Calculated properties

r²SCAN gives the neutral V_{Al} defect (next to 3 Al, 12 Co and 1 Ti) in trigonal TiWCo8Al2 in P3m1, #156 (36 atoms per supercell, pure elements as reference) a defect formation enthalpy ΔHf of 2.67 eV.